DFT results

compound  symmetry  system  functional  remark  result
methylated amorphous SiO2 (a model of SiOCH), with 2.8 Si-CH3 and 1.4 OH per nm²  -  reaction O-H* + Hf(NEtMe)4 → O-Hf(NEtMe)3* + HNEtMe (Hf(NEtMe)4 = tetrakis(ethylmethylamido)hafnium), 1.45 nm² cell, gas at 10 Pa  transition-state theory on r²SCAN+rVV10  not checked against measurements; an upper limit; one patch of a glass that a learned potential made; the slab may have a lower form  Arrhenius activation energy of desorption of the gaseous product (250 °C) 0.92 eV; log10 of the prefactor of desorption of the gaseous product in s⁻¹ (250 °C) 17.5; log10 of the rate constant of desorption of the gaseous product in s⁻¹ (250 °C) 8.7
one Sn atom on free-standing graphene with a six-atom hole (one ring) whose 6 rim atoms are replaced by O  -  -  r²SCAN+rVV10  this method missed its lab check  binding energy (at its deepest site, against the free atom, positive if bound) 0.62 eV; energy relative to bulk Sn (at its deepest site) 2.77 eV; energy relative to an adatom on the pristine sheet (at its deepest site) -0.15 eV
PbNb3S6  P63/mcm  r2SCAN structure  HSE06  -  mean Fermi velocity 4.40 ×10⁵ m/s
amorphous In-Ga-O with In:Ga = 3:1  -  O atom (bonded to 4 In; 1.68 Å from the defect) at interstitial H (charge -1; as a hydroxyl; nearest metals In at 2.7 Å, In at 2.7 Å, In at 2.7 Å, In at 2.8 Å and In at 2.9 Å)  LAK on r²SCAN geometries  such values missed their lab check; a learned potential made the glass; it may ionize in a larger cell; metals trap two of the electrons, and in HSE06 such forms are almost never as stable as charge +1  quadrupole coupling C_Q of ¹⁷O 2.65 MHz